Calculated properties

Compound	Space group	Method	Magnetization M [Bohr magnetons per atom]
cubic Laves phase yttrium dialuminide	-	r²SCAN	0.0
gallium antimonide (GaSb)	I-4m2	r²SCAN+rVV10	0.0
sodium tetraiodoaluminate (NaAlI₄)	P2₁2₁2₁	r²SCAN+rVV10	0.0
KW₂O₆	P4/mmm	r²SCAN	0.0
Y₉C₄OI₈	Pmmn	r²SCAN+rVV10	0.0
niobia (Nb₂O₅)	Pbam	r²SCAN	0.0
PbGeF₄	P4/nmm	r²SCAN+rVV10	0.0
Tl₂WO₃F₂	Pmm2	r²SCAN	0.0
RbMgBO₃	P2₁3	HSE06	0.0
CsLaZr₂O₆	Pmc2₁	PBEsol	0.0
SrPtN	P42/mmc	r²SCAN	0.0
MgBr2O4	P21/c	r²SCAN	0.0
Rb₄MgMoN₄	I222	r²SCAN	0.0
CdI2-type GeI2	P-3m1	r²SCAN+D4	0.0
Na2Ca5I12	C2/m	r²SCAN	0.0
chalcopyrite CaGeN₂	-	r²SCAN	0.0
HfAu₃	Pmmn	r²SCAN	0.0
Y₂GeTe₇	Cmmm	r²SCAN+D4	0.0
NaSbSe2	R-3m	r²SCAN	0.0
lithium fluoride (LiF)	-	PBE0	0.0
BaMgBiCl	P4/nmm	r²SCAN+rVV10	0.0
AgAsS₂	C2/c	r²SCAN+rVV10	0.0
RbYMo₂O₈	Pbcn	r²SCAN	0.0
YCoGe₂	Cmcm	r²SCAN	0.0
RbAlF4	P4/mmm	r²SCAN+rVV10	0.0
LuCuHgSe₃	P6₃mc	PBE	0.0
AlGeSe	R-3m	r²SCAN	0.0
MgHfRh₂	Fm-3m	PBEsol	0.0
Sc₃Se₈	R-3	r²SCAN	0.0
Sr₂AlSn₅	P4/mmm	r²SCAN	0.0
barium hexaselenohypodiphosphate (Ba₂P₂Se₆)	P2₁/c	r²SCAN+rVV10	0.0
BaPd2Ge	Pmmn	r²SCAN	0.0